Computed values

dicobalt germanide (Pnma, no. 62), v<sub>Co</sub><sup>0</sup> defect, 4c site (0.17, 0.25, 0.56), under Co-rich conditions by r2SCAN → formation energy of the unrelaxed defect 0.53 eV, change in total magnetic moment -0.5 Bohr magnetons
Sr<sub>3</sub>EuRhO<sub>6</sub> (11-20) (R-3c, no. 167), outermost layer 2 Sr, subsurface 2 O, from the bulk band edges by r2SCAN → electron affinity χ 2.5 eV